First-principles data

Task: estimate the ωB97M-V/SMD//B3LYP-D4 with no outer waters and a literature proton hydration energy result for the aqueous half-reaction [MoO2Cl2(H2O)2] + e⁻ ⇌ [MoOCl2(OH)2(H2O)]⁻ (remark: this method missed its lab check; the method's mean absolute error on like measurements is 0.49 V).
Answer: standard potential E° vs. SHE 0.59 V

Task: estimate the r²SCAN-D4/SMD//B3LYP-D4 with 12 explicit outer waters result for the electrode reaction [VF2(H2O)4]⁺ + e⁻ = [VF2(H2O)4] in aqueous solution (remark: the method's mean absolute error on like measurements is 0.30 V).
Answer: standard potential E° vs. SHE -0.79 V

Task: estimate the PBE0-D3(BJ)/SMD//B3LYP-D4 with 12 explicit outer waters result for the one-electron reduction of [WO2(OH)(H2O)3]⁺ to [WO(OH)2(H2O)3]⁺ with uptake of one H⁺ in water (remark: the method's mean absolute error on like measurements is 0.19 V).
Answer: standard potential E° vs. SHE -0.43 V

Task: estimate the PBE0-D3(BJ)/SMD//B3LYP-D4 with 12 explicit outer waters result for the aqueous half-reaction [MoOCl(OH)3(H2O)]⁻ + H⁺ + e⁻ ⇌ [MoCl(OH)4(H2O)]⁻ (remark: the method's mean absolute error on like measurements is 0.19 V).
Answer: standard potential E° vs. SHE -0.21 V

Q: What does PBE0-D3(BJ)/SMD//B3LYP-D4 with 12 explicit outer waters give for the aqueous half-reaction [Fe(OH)4]⁻ + H⁺ + e⁻ ⇌ [Fe(OH)3(H2O)]⁻ (remark: the method's mean absolute error on like measurements is 0.19 V)?
A: The standard potential E° vs. SHE is 0.27 V.

Q: What does DLPNO-CCSD(T)/CBS//B3LYP-D4 plus ωB97M-V/SMD solvation with no outer waters and a literature proton hydration energy give for the aqueous half-reaction [SeO2(OH)2] + 2 e⁻ ⇌ [SeO3]²⁻ + H2O (remark: the same calculation in ωB97M-V/SMD missed its lab check; the method's mean absolute error on like measurements is 0.29 V)?
A: The standard potential E° vs. SHE is 0.66 V.

Q: What does PBE0-D3(BJ)/SMD//B3LYP-D4 with no outer waters give for the aqueous half-reaction [MoOCl2(OH)(H2O)2] + H⁺ + e⁻ ⇌ [MoOCl2(H2O)3] (remark: the same calculation in ωB97M-V/SMD missed its lab check; the method's mean absolute error on like measurements is 0.38 V)?
A: The standard potential E° vs. SHE is -0.22 V.

Q: What does r²SCAN-D4/SMD//B3LYP-D4 with no outer waters give for the aqueous half-reaction [WO(OH)(H2O)4]²⁺ + H⁺ + e⁻ ⇌ [W(OH)2(H2O)4]²⁺ (remark: the same calculation in ωB97M-V/SMD missed its lab check; the method's mean absolute error on like measurements is 0.26 V)?
A: The standard potential E° vs. SHE is -0.66 V.

Task: estimate the r²SCAN-D4/SMD//B3LYP-D4 with no outer waters result for the aqueous half-reaction [Mn(OH)4(H2O)2]⁻ + H⁺ + e⁻ ⇌ [Mn(OH)3(H2O)]⁻ + 2 H2O (remark: the same calculation in ωB97M-V/SMD missed its lab check; the method's mean absolute error on like measurements is 0.26 V; a structure keeps a stray imaginary mode).
Answer: standard potential E° vs. SHE -0.17 V

Q: What does ωB97M-V/SMD//B3LYP-D4 with no outer waters give for the aqueous half-reaction [Ir(OH)2(H2O)4]²⁺ + H⁺ + e⁻ ⇌ [Ir(OH)(H2O)5]²⁺ (remark: this method missed its lab check; the method's mean absolute error on like measurements is 0.49 V)?
A: The standard potential E° vs. SHE is 1.34 V.

Q: What does ωB97M-V/SMD//B3LYP-D4 with 12 explicit outer waters give for the aqueous half-reaction [MoCl2(OH)3(H2O)]⁻ + H⁺ + e⁻ ⇌ [MoCl2(OH)2(H2O)2]⁻ (remark: the method's mean absolute error on like measurements is 0.19 V)?
A: The standard potential E° vs. SHE is 0.07 V.

Q: What does PBE0-D3(BJ)/SMD//B3LYP-D4 with 12 explicit outer waters give for the aqueous half-reaction [RuF(OH)4(H2O)]⁻ + H⁺ + e⁻ ⇌ [RuF(OH)3(H2O)2]⁻ (remark: the method's mean absolute error on like measurements is 0.19 V; a structure keeps a stray imaginary mode)?
A: The standard potential E° vs. SHE is 0.53 V.

Q: What does ωB97M-V/SMD//B3LYP-D4 with no outer waters give for the aqueous half-reaction [VOF3(OH)(H2O)]⁻ + H⁺ + e⁻ ⇌ [VOF3(H2O)]⁻ + H2O (remark: this method missed its lab check; the method's mean absolute error on like measurements is 0.49 V)?
A: The standard potential E° vs. SHE is 1.23 V.

Q: What does ωB97M-V/SMD//B3LYP-D4 with 12 explicit outer waters give for the aqueous half-reaction [Ti(OH)4(H2O)2] + H⁺ + e⁻ ⇌ [Ti(OH)3(H2O)3] (remark: the method's mean absolute error on like measurements is 0.19 V)?
A: The standard potential E° vs. SHE is 0.03 V.

Q: What does PBE0-D3(BJ)/SMD//B3LYP-D4 with 12 explicit outer waters give for the electrode reaction [Ru(OH)2(H2O)4]⁺ + e⁻ = [Ru(OH)2(H2O)4] in aqueous solution (remark: the method's mean absolute error on like measurements is 0.19 V)?
A: The standard potential E° vs. SHE is -0.70 V.

Q: What does r²SCAN-D4/SMD//B3LYP-D4 with no outer waters and a literature proton hydration energy give for the aqueous half-reaction [Cu(CH3S)(H2O)4]⁺ + e⁻ ⇌ [Cu(CH3S)(H2O)2] + 2 H2O (ligand, in any protonation state: methanethiolate) (remark: the same calculation in ωB97M-V/SMD missed its lab check; the method's mean absolute error on like measurements is 0.26 V)?
A: The standard potential E° vs. SHE is 0.27 V.